Computed values

FeVMoO7(010) surface in P-1, No. 2, O termination above FeO4 | r²SCAN+U | μ_loc (topmost Fe atoms) 3.90 μ_B
ordered AgIn0.5Ga0.5S2(101) surface in I-4, No. 82, S termination above In and, on the other side, Ag termination above S and Ag | DFT-r2SCAN | mean surface energy γ 0.45 J/m2 | half the trace of the mean surface stress tensor (tensile positive) -0.1 N/m
ScInF4 in C2/c, In on Sc's site, in the growth that favours it most | r²SCAN with HSE06 band edges (remark: further charges may be stable) | formation energy with the Fermi level at midgap -0.03 eV
2H-MoS2 in P63/mmc, No. 194, Mo vacancy (V_Mo) | DFT-HSE06 (remark: v_Mo(-3) may not be converged) | total magnetic moment in charge state -3 1 μ_B
NaBS2O8 in P2/c, No. 13, Na vacancy (V_Na), in the growth limit that most favours this defect | r²SCAN with HSE06 band edges (remark: further charges may be stable) | formation energy in the 0 charge state with the Fermi level at the valence band maximum 1.06 eV | formation energy in the -1 charge state with the Fermi level at the valence band maximum 3.27 eV
Ba2Sn0.389Zr0.611O4 in I4/mmm, No. 139, substitutionally disordered alloy | DFT-r2SCAN | avg. NN spacing (Sn–O) 2.08 Å | avg. NN spacing (Zr–O) 2.10 Å
Ni3Si2O5(OH)4 in P31m | r²SCAN+U+rVV10 | Js 0.40 T
CrAsTe4 in P2/m | r²SCAN+rVV10 | Cr–Te nearest-neighbor distance 2.67 Å | As–Te nearest-neighbor distance 2.85 Å
orthorhombic GeS2 in Fdd2, No. 43, Ga replacing Ge (Ga_Ge), 8a site at x = 0, y = 0, z = 0, growth conditions giving the lowest defect formation energy | r²SCAN+rVV10 with HSE06 band edges (remark: further charges may be stable) | formation energy in the 0 charge state with the Fermi level at the valence band maximum 1.04 eV | formation energy in the -1 charge state with the Fermi level at the valence band maximum 2.13 eV
TlAlBr4(001) surface in P2/c, No. 13, half a layer of Tl termination above Br, from the bulk band edges | DFT-HSE06 | conduction band minimum below the vacuum level 1.93 eV
cubic perovskite RbCdF3(100) surface, half a layer of RbF termination above CdF2, from the bulk band edges | DFT-r2SCAN | conduction band minimum below the vacuum level 2.35 eV
Ba6IrO2(100) surface in C2/c, No. 15, 2 Ba termination above Ba | r²SCAN+rVV10 | cleavage energy 28.3 meV/Å² | isotropic part of the surface stress tensor (positive for tension) 0.1 N/m
YWN3(010) surface in Ama2, No. 40, N termination above W, from the bulk band edges | DFT-r2SCAN | conduction band minimum below the vacuum level 4.01 eV
SnO2 in P42/mnm, No. 136, Pd_i diffusion, rutile, +2 charge state | DFT-HSE06 | energy barrier for migration along [0 0 1] 0.92 eV
Ag3BiTe4(001) surface in C2/m, No. 12, half a layer of AgBi termination above Te | r²SCAN+rVV10 | mean surface energy γ 0.49 J/m2 | half the trace of the mean surface stress tensor (tensile positive) 0.0 N/m
MgInAlTe4 in I-4, No. 82, Mg antisite on the In site (Mg_In) | r²SCAN+rVV10 with HSE06 band edges (remark: further charges may be stable) | unpaired electron number in the q = 0 state 1 | unpaired electron number in the q = -1 state 0.00
Mg3Si6P8 in P4332, Ge on P's site, site 8c at 0.35 0.35 0.35 | DFT-HSE06 | (+/0) defect level above the top of the valence band 0.16 eV | donor ionization energy (+/0) 2.52 eV | acceptor ionization energy (0/−) 0.60 eV | (0/−) defect level below the bottom of the conduction band 2.09 eV
titanite-type CaAlTaO5, Li replacing Ca (Li_Ca) | r²SCAN with HSE06 band edges | ZPL energy for electron capture by the 0 charge state 4.28 eV | lattice relaxation energy for electron capture by the 0 charge state 1.56 eV | average phonon energy ⟨ħω⟩ for electron trapping at a defect of charge 0 57 meV | lower limit of the Huang-Rhys parameter for electron capture at q = 0 27.4 | classical CC-diagram barrier to nonradiative electron trapping by a defect of charge 0 1.18 eV | Eem (radiative e⁻ capture, initial charge 0) 2.72 eV
rutile GeO2 in P42/mnm, Sb on Ge's site next to a vacancy of Ge | DFT-r2SCAN (remark: the host may rearrange around Sb_Ge–v_Ge(+1); v_Ge(0) can rearrange into a lower defect; the host may rearrange around v_Ge(0); v_Ge can rearrange into a lower defect) | binding energy of the complex for Sb_Ge^{•} + V_Ge^{×} -> (Sb_Ge-V_Ge)^{•} (energy released on pairing) 0.58 eV
ordered Hf0.5Zr0.5O2 in Pc, No. 7, defect pair of the Zr vacancy and H at an interstitial site (V_Zr–H_i), ordered mixed crystal | DFT-r2SCAN (remark: the host may rearrange around v_Zr–H_i(0); the host may rearrange around v_Zr(-1); v_Zr can rearrange into a lower defect) | binding energy of the complex for V_Zr′ + H_i^{•} -> (V_Zr-H_i)^{×} (energy released on pairing) 1.49 eV
NaW2O5(AsO4) in P212121, Pm on Na's site | r²SCAN with HSE06 band edges (remark: further charges may be stable) | non-4f unpaired-electron count for net charge +2 0.00 | non-4f unpaired-electron count for net charge +1 1
MnNb3S6 in P6322, (10-10) surface, ending in Nb2S4 over MnNb2S4 | DFT-r2SCAN | WF 4.46 eV
Ba2HfO4(001) surface in I4/mmm, No. 139, O termination above Ba, from the bulk band edges | DFT-r2SCAN | ionisation energy 3.85 eV
Y2CdGe2 in P4/mbm, No. 127, Cd_Ge–Ge_Cd double antisite, charge: 0 | DFT-r2SCAN | formation energy of a close antisite pair 1.81 eV
alpha-B in R-3m, B vacancy, site 18h at 0.14 0.86 0.14, in the growth that favours it most | r²SCAN with HSE06 band edges | formation energy in the +1 charge state with the Fermi level at the valence band maximum 3.25 eV | formation energy in the 0 charge state with the Fermi level at the valence band maximum 3.25 eV | formation energy in the -1 charge state with the Fermi level at the valence band maximum 3.87 eV | formation energy in the -2 charge state with the Fermi level at the valence band maximum 5.47 eV | formation energy in the -3 charge state with the Fermi level at the valence band maximum 7.67 eV
monoclinic HfO2 in P21/c, Ca on Hf's site next to In on Hf's site | PBE0 (remark: the host may rearrange around Ca_Hf–In_Hf(0); the host may rearrange around Ca_Hf–In_Hf(-1)) | acceptor ionization energy (0/−) 1.29 eV
Ag(NH3)Br(001) surface in P21/m, No. 11, H termination above 2 H | r²SCAN+rVV10 | cleavage energy 21.2 meV/Å² | isotropic part of the surface stress tensor (positive for tension) 0.1 N/m
AgAuF4(001) surface in I4/mcm, No. 140, half a layer of Au termination above 2 F, from the bulk band edges | DFT-HSE06 | ionisation energy 8.58 eV
Ba4BiInO8 in Cmmm, No. 65, neutral In vacancy (V_In), indium-rich environment | DFT-r2SCAN | unrelaxed defect formation energy 8.91 eV | ΔM_tot 1 μ_B
CaSnO3 in Pnma, Er on Ca's site, in the growth that favours it most | r²SCAN with HSE06 band edges (remark: further charges may be stable) | formation energy with the Fermi level at midgap -1.09 eV
PdPtSe4 in C2/m | r²SCAN+rVV10 | exfoliation energy normalised by in-plane area 25.5 meV/Å² | exfoliation energy per atom 103 meV per atom | monolayer IP 5.82 eV
Mg3WO6 in R-3, No. 148, Nb replacing W (Nb_W), 3a position with (x, y, z) = (0, 0, 0) | r²SCAN with HSE06 band edges | unpaired electron number in the q = +1 state 0.00 | unpaired electron number in the q = 0 state 1 | unpaired electron number in the q = -1 state 0.00